RbZn(HSeO3)2Br (P2/c)
functional: r²SCAN
electron density of states mass: 1.3 m_e
effective density of conduction states at 300 K: 3.7e+19 per cm³
distance to the next conduction band: 0.04 eV
hole mass: 2.9 m_e
hole density of states mass: 3.3 m_e
effective density of valence states at 300 K: 1.5e+20 per cm³

TlPd₂Li (#139)
functional: r²SCAN
mean Bader charge (Li): 0.86 e
mean Bader charge (Pd): -0.49 e
mean Bader charge (Tl): 0.13 e